{"formula": "ScAs", "case": "(001) film, about 14 Å thick, with Lu for the outermost Sc", "xc": "HSE06", "remark": "doubtful", "work function [eV]": 4.11}